Relaxed structures from a DFT study of these cases:
- an O vacancy with added 2 H near the interface of SiO2 on GaN(1-100)
- an O vacancy near the interface of SiO2 on GaN(1-100)

They can include metastable forms and reference structures, such as a clean host or a free molecule. Learned potentials proposed many of the starting structures, and made any amorphous part.

A periodic cell (Ga80H6N80O69Si35, charge +2), relaxed in r2SCAN:
270
Lattice="12.7344 0 0 0 10.3688 0 -0.7418 0.9081 25.2844" pbc="T T T"
N 10.896 4.707 0.42
Ga 10.907 2.733 0.596
N 4.574 4.84 0.623
Ga 10.935 7.939 0.65
Ga 1.396 8.043 0.605
N 10.853 9.893 0.646
N 1.464 10.032 0.598
Ga 1.407 2.795 0.682
N 7.715 4.616 0.703
N 1.398 4.748 0.67
Ga 7.742 8.017 0.695
Ga 4.595 2.881 0.798
Ga 4.552 8.061 0.799
N 4.623 10.014 0.829
Ga 7.734 2.701 0.945
N 7.7 9.985 0.907
Ga 12.523 0.239 1.492
Ga 9.34 5.366 1.548
Ga 12.485 5.426 1.469
N 12.514 2.189 1.576
Ga 2.97 5.48 1.591
N 9.346 7.313 1.631
N 12.551 7.378 1.589
Ga 9.348 0.213 1.724
Ga 2.987 0.282 1.69
N 2.984 2.233 1.685
N 9.407 2.158 1.729
Ga 6.169 5.428 1.651
N 2.923 7.421 1.675
N 6.16 7.37 1.686
Ga 6.149 0.268 1.837
N 6.113 2.207 1.835
Ga 12.514 2.825 3.411
N 2.975 4.812 3.439
N 9.351 4.777 3.426
N 12.509 4.788 3.355
Ga 12.535 8.01 3.421
N 12.53 9.974 3.38
Ga 9.375 2.824 3.519
Ga 2.97 2.856 3.499
N 6.154 4.803 3.499
Ga 2.945 8.027 3.499
Ga 6.161 8.002 3.519
Ga 9.354 7.974 3.464
N 9.354 9.931 3.532
N 2.969 9.984 3.505
Ga 6.151 2.854 3.605
N 6.152 9.951 3.617
Ga 1.356 5.433 4.334
Ga 10.95 5.423 4.342
Ga 10.966 0.227 4.378
Ga 1.355 0.253 4.367
N 1.36 2.209 4.385
N 10.965 2.183 4.417
Ga 4.55 5.446 4.398
Ga 7.77 5.426 4.387
N 1.359 7.383 4.419
N 4.543 7.391 4.433
N 7.765 7.369 4.427
N 10.961 7.372 4.396
Ga 7.773 0.231 4.452
Ga 4.543 0.251 4.456
N 4.54 2.205 4.465
N 7.778 2.19 4.454
Ga 1.366 2.842 6.212
Ga 10.943 2.835 6.231
N 1.369 4.798 6.202
N 7.763 4.791 6.242
N 10.942 4.792 6.209
Ga 1.375 8.025 6.244
Ga 10.957 8.016 6.227
N 1.372 9.98 6.224
N 10.953 9.969 6.235
Ga 4.558 2.848 6.269
Ga 7.771 2.837 6.267
N 4.563 4.801 6.251
Ga 4.552 8.024 6.263
Ga 7.761 8.017 6.253
N 4.551 9.974 6.286
N 7.763 9.967 6.289
Ga 2.956 5.441 7.131
Ga 6.169 5.435 7.149
Ga 9.36 5.429 7.144
Ga 12.523 5.435 7.139
N 2.954 2.203 7.156
N 6.167 2.203 7.176
N 9.36 2.199 7.194
N 12.523 2.199 7.163
N -0.195 7.386 7.212
N 2.956 7.392 7.213
N 6.153 7.385 7.183
N 9.368 7.381 7.167
Ga -0.204 10.614 7.152
Ga 2.952 10.618 7.157
Ga 6.156 10.614 7.163
Ga 9.367 10.613 7.158
Ga -0.225 2.847 8.97
Ga 2.967 2.848 8.959
Ga 6.177 2.85 8.987
Ga 9.345 2.844 9.017
N -0.212 4.805 9.008
N 2.962 4.806 8.989
N 6.174 4.804 9.013
N 9.356 4.795 9.002
Ga -0.184 8.032 9.041
Ga 2.966 8.039 9.047
Ga 6.156 8.028 9.005
Ga 9.367 8.031 8.98
N -0.201 9.978 9.007
N 2.962 9.982 9.007
N 6.152 9.976 9.005
N 9.357 9.985 9.012
N 1.372 2.192 9.865
N 4.571 2.197 9.876
Ga 7.779 5.423 9.931
Ga 10.928 5.428 9.935
Ga 1.377 5.47 9.894
Ga 4.566 5.455 9.869
N 7.771 7.376 9.89
Ga 1.384 10.597 9.927
Ga 4.559 10.605 9.908
Ga 7.743 10.636 9.889
Ga 10.95 10.626 9.913
N 7.745 2.224 9.972
N 10.939 2.214 9.953
N 4.555 7.402 9.998
N 10.954 7.383 9.958
N 1.404 7.412 10.087
Ga 1.359 2.886 11.614
Ga 4.587 2.856 11.651
N 4.568 4.815 11.712
N 1.373 4.851 11.747
Ga 7.784 8.057 11.667
N 7.726 10.002 11.709
Ga 7.726 2.851 11.816
Ga 10.93 2.864 11.77
N 7.8 4.794 11.808
N 10.904 4.813 11.802
Ga 4.604 8.049 11.834
Ga 10.932 8.04 11.75
N 1.395 9.968 11.784
N 4.537 9.983 11.757
N 10.961 9.984 11.756
Ga 1.4 8.045 11.965
N 2.954 2.279 12.514
N -0.154 2.197 12.641
Ga 2.994 5.435 12.593
Ga 6.179 5.414 12.647
N 6.255 7.36 12.646
Ga 9.328 10.607 12.622
N 9.342 2.171 12.667
Ga -0.24 5.399 12.711
N 9.338 7.443 12.69
Ga -0.197 10.588 12.71
Ga 2.972 10.627 12.725
Ga 6.145 10.566 12.705
N 6.085 2.173 12.759
Ga 9.348 5.456 12.821
N -0.235 7.349 12.902
N 3.097 7.35 13.12
H 9.375 2.455 13.648
H 2.871 4.437 14.039
Si 2.89 2.858 14.117
O 6.006 4.485 14.203
O 6.077 9.549 14.232
O 9.2 9.792 14.226
H 2.906 10.441 14.235
Si 0.012 2.851 14.253
Si 5.788 2.913 14.344
O -0.127 4.448 14.271
Si 6.377 7.98 14.297
Si 9.232 8.198 14.295
O -0.159 9.632 14.308
Si 12.134 8.115 14.445
O 9.534 5.067 14.598
O 1.514 2.485 14.822
O 4.254 2.595 14.869
Si 3.632 7.489 14.861
O 7.84 7.619 14.927
O 5.2 7.089 14.996
O 10.648 7.791 14.997
O 11.657 1.984 15.057
O 6.615 2.157 15.464
H 1.046 6.818 15.578
O 0.192 7.304 15.746
O 3.606 8.909 15.658
O 2.739 6.42 15.771
Si 9.379 4.718 16.165
O 7.92 4.116 16.447
Si 11.372 2.301 16.623
O 10.421 3.576 16.637
Si 7.281 2.702 16.835
O 8.254 1.47 17.119
O 0.059 2.687 17.27
O 9.59 5.893 17.254
Si 3.885 9.162 17.266
O 10.772 1.025 17.398
Si 2.795 6.37 17.466
Si 0.076 7.587 17.511
O 0.4 9.149 17.531
O 2.776 10.284 17.636
O 1.235 6.543 17.895
O 3.632 7.669 17.888
O 5.275 9.611 17.965
O 6.349 3.003 18.098
O 3.403 5.036 18.094
Si 9.352 1.062 18.196
O 11.442 7.282 18.213
Si 1.434 9.979 18.487
Si 10.062 6.514 18.663
Si 0.429 2.485 18.834
O 9.017 10.005 18.792
O 0.793 0.934 19.085
O 1.654 3.432 19.133
O 8.905 7.502 19.163
O 9.401 2.232 19.314
Si 3.119 3.989 19.338
O 4.172 2.785 19.351
Si 5.761 2.561 19.531
O 1.818 8.928 19.622
Si 5.617 9.847 19.576
O 11.931 2.93 19.746
O 6.064 1.01 19.793
O 10.428 5.579 19.942
Si 8.529 8.902 19.858
O 6.91 8.97 20.034
Si 10.58 2.376 20.427
O 4.267 9.586 20.455
O 6.376 3.401 20.77
O 3.157 4.687 20.774
Si 2.901 8.762 20.814
O 10.886 0.884 20.925
O 3.335 7.23 20.864
O 8.167 5.308 21.158
O 5.497 5.825 21.209
O 9.399 9.098 21.222
Si 9.763 5.058 21.35
O 10.086 3.474 21.492
Si 3.901 5.894 21.518
Si 6.692 4.78 21.559
O 12.046 8.977 21.771
Si 10.701 9.903 21.799
O 2.039 9.147 22.103
O 10.357 5.754 22.714
Si 0.571 9.288 22.789
O 3.485 5.812 23.086
O 0.316 10.877 23.104
O 6.69 4.677 23.177
O 10.531 10.438 23.303
O 2.632 0.881 23.841
O 8.214 11.046 23.824
O 8.274 6.598 23.936
O 5.431 11.074 23.887
Si 9.88 6.466 24.108
O 5.63 6.824 24.125
O 0.556 8.428 24.149
Si 9.745 1.043 24.288
Si 1.099 1.287 24.257
Si 6.899 5.858 24.258
O 10.092 2.608 24.364
O 0.792 2.852 24.363
Si 4.038 6.63 24.362
O 10.44 7.931 24.363
Si 6.863 1.173 24.547
Si 4.032 1.302 24.5
O 4.072 2.899 24.539
O 3.473 8.11 24.512
H 7.056 8.722 24.473
O 6.957 2.746 24.666
H 0.687 5.995 24.988

A periodic cell (Ga80H6N80O69Si35, charge +2), relaxed in r2SCAN:
270
Lattice="12.7344 0 0 0 10.3688 0 -0.7418 0.9081 25.2844" pbc="T T T"
N 10.892 4.717 0.41
Ga 1.392 8.061 0.517
N 1.445 10.051 0.538
Ga 10.901 2.745 0.589
N 1.386 4.756 0.645
N 4.562 4.853 0.579
Ga 10.929 7.957 0.647
Ga 1.398 2.804 0.67
N 7.709 4.631 0.682
Ga 7.731 8.038 0.668
N 10.83 9.911 0.671
Ga 4.58 2.889 0.767
Ga 4.543 8.069 0.759
N 4.609 10.023 0.789
Ga 7.721 2.716 0.921
N 7.687 10.01 0.876
Ga 12.514 0.249 1.482
Ga 9.331 5.377 1.537
Ga 12.48 5.438 1.455
N 12.565 7.394 1.546
N 12.509 2.197 1.56
Ga 6.156 5.437 1.627
Ga 2.958 5.488 1.562
N 9.333 7.325 1.604
N 2.908 7.432 1.615
Ga 9.323 0.23 1.726
Ga 2.97 0.288 1.655
N 2.975 2.239 1.663
N 9.391 2.172 1.708
N 6.148 7.381 1.651
Ga 6.131 0.278 1.81
N 6.097 2.219 1.804
N 12.493 4.793 3.333
Ga 12.5 2.829 3.4
N 2.961 4.815 3.406
N 9.333 4.781 3.406
Ga 9.335 7.978 3.443
Ga 12.529 8.014 3.393
N 12.518 9.977 3.359
Ga 9.357 2.83 3.506
Ga 2.957 2.857 3.481
N 6.138 4.806 3.469
Ga 2.928 8.027 3.456
Ga 6.145 8.005 3.493
N 9.331 9.935 3.52
N 2.951 9.984 3.466
Ga 6.134 2.856 3.583
N 6.134 9.954 3.585
Ga 1.343 0.251 4.348
Ga 1.343 5.43 4.315
Ga 10.932 5.424 4.327
Ga 4.524 0.247 4.432
Ga 7.75 0.231 4.441
Ga 10.948 0.225 4.363
N 1.347 2.208 4.365
N 4.524 2.203 4.443
N 7.758 2.191 4.434
N 10.948 2.183 4.396
Ga 4.534 5.445 4.377
Ga 7.752 5.425 4.371
N 1.349 7.38 4.383
N 4.525 7.39 4.394
N 7.747 7.369 4.401
N 10.945 7.374 4.359
Ga 1.348 2.831 6.199
Ga 10.92 2.826 6.22
N 1.349 4.788 6.178
N 4.545 4.792 6.224
N 7.743 4.782 6.22
N 10.912 4.782 6.186
Ga 1.354 8.014 6.215
Ga 4.534 8.014 6.235
Ga 7.741 8.009 6.236
Ga 10.925 8.007 6.202
N 1.353 9.97 6.197
N 10.927 9.961 6.212
Ga 4.538 2.837 6.256
Ga 7.75 2.828 6.256
N 4.532 9.965 6.258
N 7.739 9.96 6.269
N 2.934 2.189 7.141
N 12.502 2.186 7.144
Ga 2.937 5.426 7.113
Ga 6.15 5.422 7.134
Ga 9.335 5.418 7.139
Ga 12.495 5.42 7.116
Ga 2.933 10.602 7.141
Ga 12.509 10.601 7.13
N 6.146 2.191 7.161
N 9.339 2.188 7.184
N 2.939 7.376 7.172
N 6.135 7.373 7.155
N 9.34 7.371 7.158
N 12.507 7.37 7.157
Ga 6.134 10.602 7.15
Ga 9.342 10.599 7.15
Ga -0.253 2.824 8.96
Ga 2.943 2.826 8.954
Ga 6.155 2.829 8.98
Ga 9.323 2.825 9.017
N -0.255 4.778 8.975
N 2.941 4.784 8.968
N 6.158 4.782 8.993
N 9.324 4.777 8.996
Ga -0.232 8.007 8.986
Ga 2.942 8.009 9.011
Ga 6.135 8.01 8.984
Ga 9.332 8.011 8.99
N -0.23 9.957 8.973
N 2.942 9.956 8.984
N 6.131 9.959 8.987
N 9.327 9.967 8.999
N 1.345 2.163 9.855
N 4.548 2.171 9.867
Ga 1.335 5.428 9.859
Ga 4.551 5.428 9.852
Ga 7.75 5.406 9.938
Ga 10.899 5.407 9.935
N 7.728 7.36 9.912
N 10.925 7.36 9.941
Ga 1.356 10.573 9.902
Ga 4.535 10.579 9.895
Ga 7.716 10.609 9.891
Ga 10.929 10.6 9.899
N 7.72 2.202 9.97
N 10.919 2.193 9.953
N 1.343 7.374 9.973
N 4.548 7.377 9.955
Ga 1.321 2.811 11.626
Ga 4.567 2.811 11.65
N 1.319 4.766 11.701
N 4.562 4.767 11.693
Ga 7.731 8.018 11.711
N 1.361 9.947 11.748
N 4.529 9.964 11.743
N 7.694 9.969 11.714
N 10.938 9.952 11.726
Ga 7.705 2.844 11.813
Ga 10.918 2.842 11.781
N 7.765 4.79 11.822
N 10.878 4.788 11.805
Ga 1.314 8.01 11.821
Ga 4.574 8.026 11.791
Ga 10.923 8.002 11.754
N 2.936 2.212 12.537
Ga 2.943 5.37 12.493
Ga 9.316 10.584 12.594
N -0.19 2.143 12.692
N 9.318 2.149 12.656
Ga -0.253 5.384 12.711
Ga 6.141 5.402 12.675
N 2.953 7.288 12.665
N 9.314 7.414 12.683
Ga -0.227 10.53 12.712
Ga 2.944 10.545 12.727
Ga 6.121 10.555 12.705
N 6.074 2.166 12.768
Ga 9.331 5.429 12.849
N 6.169 7.351 12.767
N -0.25 7.327 12.87
H 9.338 2.426 13.64
H 2.931 7.547 13.653
H 2.887 4.439 13.995
Si 2.901 2.864 14.115
O 5.991 4.485 14.242
O 9.274 9.796 14.209
H 2.947 10.183 14.226
Si 0.022 2.83 14.288
O -0.173 4.415 14.259
Si 9.292 8.2 14.278
O -0.166 9.598 14.294
O 6.064 9.602 14.273
Si 5.791 2.906 14.355
Si 6.404 8.045 14.392
Si 12.217 8.05 14.504
O 9.457 4.946 14.624
O 1.539 2.514 14.849
O 4.259 2.578 14.876
O 7.899 7.68 14.93
O 10.678 7.724 14.954
O 11.8 1.981 15.254
O 5.459 7.241 15.435
O 6.64 2.157 15.469
O 0.289 7.347 15.735
O 3.059 6.216 15.946
Si 9.407 4.684 16.216
Si 4.226 7.293 16.418
O 7.988 4.026 16.622
O 3.734 8.841 16.553
O 10.553 3.647 16.729
Si 11.495 2.364 16.793
Si 7.306 2.605 16.868
O 8.3 1.371 17.099
O 9.573 5.921 17.239
Si 0.223 7.458 17.358
O 10.84 1.083 17.533
O 2.53 10.893 17.547
O 0.135 2.68 17.611
Si 2.801 5.849 17.556
O 0.546 9.024 17.67
Si 3.701 9.794 17.834
O 1.386 6.496 17.981
O 4.16 6.737 17.969
O 6.312 2.749 18.127
O 2.985 4.346 18.054
O 11.596 7.16 18.135
Si 9.38 1.093 18.238
Si 1.361 10.131 18.433
O 5.132 10.012 18.474
Si 10.172 6.532 18.605
O 9.066 10.081 18.936
O 9.057 7.577 19.11
Si 0.336 2.339 19.19
O 2.667 9.244 19.188
O 0.49 0.706 19.347
O 9.332 2.329 19.291
Si 3.07 3.651 19.533
O 4.265 2.584 19.628
Si 5.886 2.553 19.668
O 1.685 2.917 19.789
O 10.467 5.604 19.923
Si 8.613 8.889 19.905
O 11.838 2.906 20.014
Si 5.779 9.986 20.005
O 6.992 8.94 20.105
O 6.327 1.105 20.251
Si 10.379 2.447 20.531
O 6.503 3.638 20.67
O 3.238 4.745 20.679
O 3.282 7.29 20.816
Si 3.099 8.859 20.822
O 4.518 9.615 20.971
O 10.562 0.962 21.085
O 8.175 5.624 21.137
O 5.508 5.991 21.206
Si 9.736 5.199 21.329
O 9.371 9.022 21.331
O 9.835 3.588 21.514
Si 6.743 4.985 21.52
Si 3.912 5.958 21.464
O 11.985 9.077 21.699
O 1.861 9.309 21.686
Si 10.608 9.925 21.875
O 10.38 5.824 22.701
Si 0.535 9.411 22.657
O 3.479 5.858 23.023
O 0.313 10.993 22.996
O 6.752 4.75 23.121
O 10.559 10.386 23.412
O 2.626 0.864 23.787
O 8.222 11.082 23.805
O 5.429 11.098 23.851
O 8.291 6.66 23.958
O 0.657 8.549 24.005
Si 9.896 6.495 24.111
O 5.631 6.837 24.1
Si 1.097 1.324 24.208
Si 6.919 5.898 24.249
Si 9.745 1.054 24.318
O 0.825 2.891 24.337
Si 4.038 6.647 24.324
O 10.117 2.612 24.357
O 10.496 7.94 24.373
O 3.481 8.136 24.448
H 7.035 8.759 24.442
Si 6.858 1.204 24.519
Si 4.019 1.306 24.463
O 4.037 2.903 24.503
O 6.933 2.781 24.627
H 0.673 5.982 24.956

A periodic cell (Ga80H6N80O69Si35), relaxed in r2SCAN:
270
Lattice="12.7344 0 0 0 10.3688 0 -0.7418 0.9081 25.2844" pbc="T T T"
N 10.902 4.729 0.395
Ga 10.915 2.756 0.575
Ga 10.941 7.962 0.633
Ga 1.393 8.068 0.643
N 10.862 9.917 0.635
N 1.48 10.057 0.602
Ga 1.414 2.821 0.675
N 7.719 4.634 0.701
N 1.407 4.772 0.663
N 4.589 4.865 0.677
Ga 7.742 8.041 0.668
Ga 4.605 2.907 0.806
Ga 4.556 8.092 0.819
N 4.634 10.042 0.818
Ga 7.741 2.72 0.927
N 7.709 10.01 0.883
Ga 12.529 0.262 1.484
Ga 9.348 5.385 1.529
Ga 12.487 5.445 1.455
N 12.519 2.21 1.556
Ga 2.97 5.501 1.607
N 9.345 7.332 1.593
N 12.54 7.393 1.587
Ga 9.356 0.234 1.705
Ga 2.999 0.306 1.688
N 9.415 2.177 1.703
N 2.99 2.254 1.672
Ga 6.187 5.45 1.671
N 2.926 7.442 1.68
N 6.173 7.393 1.674
Ga 6.163 0.287 1.824
N 6.127 2.224 1.822
N 12.505 4.796 3.33
Ga 12.512 2.836 3.397
N 2.969 4.819 3.435
N 9.35 4.786 3.395
Ga 9.35 7.985 3.428
Ga 12.524 8.02 3.412
N 12.529 9.984 3.356
Ga 9.376 2.836 3.498
Ga 2.969 2.866 3.493
N 6.159 4.811 3.497
Ga 2.942 8.039 3.501
Ga 6.166 8.014 3.508
N 9.353 9.941 3.5
N 2.97 9.995 3.489
Ga 6.156 2.863 3.597
N 6.154 9.961 3.593
Ga 1.346 5.436 4.325
Ga 10.944 5.427 4.321
Ga 7.777 0.238 4.431
Ga 10.962 0.233 4.356
Ga 1.351 0.258 4.352
Ga 4.544 0.256 4.441
N 1.356 2.212 4.358
N 4.541 2.209 4.438
N 7.784 2.194 4.427
N 10.962 2.187 4.386
Ga 7.778 5.431 4.375
Ga 4.548 5.451 4.391
N 1.349 7.386 4.386
N 4.546 7.394 4.397
N 7.773 7.373 4.386
N 10.945 7.374 4.352
Ga 1.356 2.833 6.197
Ga 7.769 2.831 6.249
Ga 10.933 2.829 6.21
N 1.353 4.786 6.172
N 4.555 4.791 6.222
N 7.764 4.781 6.208
N 10.925 4.781 6.167
Ga 1.357 8.015 6.217
Ga 4.547 8.015 6.235
Ga 7.766 8.011 6.217
Ga 10.935 8.01 6.187
N 1.359 9.971 6.188
N 7.761 9.961 6.248
N 10.941 9.963 6.191
Ga 4.55 2.84 6.254
N 4.544 9.965 6.252
N 2.944 2.186 7.119
N 6.163 2.19 7.135
N 12.51 2.185 7.124
Ga 2.943 5.426 7.109
Ga 6.167 5.423 7.12
Ga 9.353 5.418 7.129
Ga 12.5 5.42 7.112
N 2.945 7.373 7.137
N 6.163 7.369 7.1
N 9.361 7.368 7.126
N 12.504 7.368 7.13
Ga 2.94 10.599 7.133
Ga 6.152 10.604 7.13
Ga 9.361 10.601 7.134
Ga 12.516 10.602 7.125
N 9.354 2.187 7.164
Ga -0.245 2.817 8.948
Ga 2.949 2.821 8.94
N 2.941 4.776 8.945
Ga 6.161 8.006 8.93
N 6.15 9.956 8.946
Ga 6.164 2.825 8.962
Ga 9.334 2.822 9.002
N -0.255 4.768 8.952
N 6.174 4.772 8.957
N 9.342 4.769 8.968
Ga -0.233 8.004 8.967
Ga 2.94 7.99 8.992
Ga 9.361 8.006 8.957
N 2.942 9.942 8.954
N -0.23 9.954 8.952
N 9.347 9.961 8.963
N 1.352 2.144 9.814
N 4.559 2.156 9.823
Ga 1.333 5.435 9.845
Ga 4.563 5.427 9.821
N 7.761 7.345 9.823
N 4.585 7.368 9.827
Ga 7.734 10.609 9.848
N 7.731 2.197 9.936
N 10.923 2.183 9.927
Ga 7.764 5.395 9.906
Ga 10.907 5.399 9.927
N 1.319 7.374 9.906
N 10.932 7.351 9.921
Ga 1.362 10.552 9.893
Ga 4.542 10.565 9.855
Ga 10.935 10.591 9.889
Ga 1.325 2.8 11.587
Ga 4.57 2.788 11.62
N 4.58 4.723 11.634
Ga 7.763 8.015 11.611
N 7.719 9.964 11.646
N 1.3 4.738 11.66
Ga 4.539 7.987 11.698
N 1.362 9.927 11.725
N 4.53 9.949 11.675
N 10.935 9.932 11.704
Ga 7.706 2.825 11.794
Ga 10.919 2.828 11.76
N 7.777 4.763 11.768
N 10.874 4.774 11.787
Ga 1.377 7.973 11.822
Ga 10.943 7.98 11.751
Ga 2.953 5.423 12.381
N 2.985 7.239 12.414
N 2.935 2.206 12.481
N 6.219 7.333 12.546
N -0.188 2.118 12.625
N 9.322 2.127 12.633
Ga 6.137 5.389 12.606
N 9.307 7.392 12.628
Ga 6.123 10.53 12.622
Ga 9.315 10.558 12.578
N 6.082 2.132 12.735
Ga -0.242 5.372 12.695
Ga -0.22 10.504 12.684
Ga 2.958 10.527 12.69
Ga 9.314 5.414 12.82
N -0.253 7.309 12.869
H 9.348 2.406 13.617
H 2.837 4.425 13.938
Si 2.876 2.873 14.059
Si -0.002 2.789 14.23
O -0.208 4.372 14.225
O 6.056 4.45 14.165
Si 6.338 7.973 14.191
Si 9.218 8.148 14.236
O 6.095 9.551 14.15
O 9.191 9.746 14.178
H 2.979 10.294 14.202
Si 5.786 2.889 14.322
O -0.234 9.588 14.271
H 2.677 8.036 14.53
Si 12.171 8.036 14.507
O 9.362 4.956 14.607
O 1.513 2.458 14.779
O 4.242 2.597 14.813
O 7.799 7.59 14.833
O 5.157 7.113 14.87
O 10.614 7.696 14.914
O 11.688 1.93 15.101
Si 3.736 7.649 15.427
O 6.589 2.155 15.482
O 0.2 7.385 15.788
Si 9.308 4.67 16.196
O 4.161 9.004 16.215
O 3.191 6.407 16.316
Si 11.383 2.293 16.647
O 10.381 3.53 16.621
O 7.87 4.069 16.644
Si 7.264 2.602 16.878
O 8.326 1.416 17.044
O 9.584 5.879 17.239
O 0.042 2.731 17.331
Si 0.152 7.589 17.414
O 10.813 1.012 17.461
O 0.545 9.145 17.647
Si 4.039 9.25 17.782
Si 2.871 6.466 17.899
O 2.888 10.37 18.01
O 1.266 6.603 18.075
Si 9.366 1.066 18.198
O 6.348 2.642 18.196
O 11.482 7.318 18.155
O 3.634 7.803 18.429
O 5.416 9.706 18.464
O 3.473 5.154 18.601
Si 10.11 6.575 18.598
Si 1.453 9.996 18.671
Si 0.407 2.501 18.89
O 8.937 10.083 18.903
O 8.939 7.567 19.111
O 0.698 0.945 19.166
O 1.679 3.384 19.215
O 9.397 2.274 19.283
O 4.193 2.731 19.513
Si 3.12 3.918 19.588
Si 5.777 2.478 19.692
O 11.92 2.996 19.806
O 10.413 5.644 19.916
Si 8.594 8.902 19.937
O 1.797 9.057 19.913
Si 5.704 9.831 20.061
O 6.035 1.02 20.334
Si 10.543 2.437 20.425
O 7.032 8.959 20.395
O 6.445 3.502 20.748
O 4.357 9.388 20.87
O 10.847 0.952 20.965
O 3.11 7.075 20.991
Si 2.894 8.668 21.02
O 3.116 4.458 21.103
O 8.129 5.466 21.158
O 9.542 9.046 21.244
Si 9.723 5.143 21.306
O 5.393 5.837 21.278
O 9.988 3.545 21.456
Si 6.675 4.871 21.559
Si 3.804 5.798 21.651
O -0.622 9.017 21.782
Si 10.771 9.941 21.808
O 2.093 9.053 22.348
O 10.337 5.799 22.689
Si 0.581 9.274 22.865
O 0.341 10.875 23.134
O 6.71 4.721 23.176
O 3.447 5.775 23.233
O 10.571 10.452 23.32
O 2.65 0.939 23.834
O 8.234 11.066 23.805
O 5.444 11.107 23.871
O 8.268 6.649 23.95
Si 9.876 6.5 24.087
O 5.625 6.851 24.144
O 0.466 8.416 24.22
Si 9.765 1.064 24.277
Si 1.115 1.315 24.265
O 10.11 2.629 24.344
Si 6.901 5.893 24.264
O 10.434 7.961 24.347
O 0.791 2.876 24.357
Si 4.043 6.652 24.43
H 7.032 8.769 24.442
Si 6.881 1.198 24.525
Si 4.051 1.338 24.494
O 4.106 2.934 24.543
O 3.475 8.13 24.547
O 6.982 2.771 24.643
H 0.704 6.028 24.985
